Na2LiAgF6 (space group Fm-3m) by DFT (r2SCAN) → net moment 0.00 μB/atom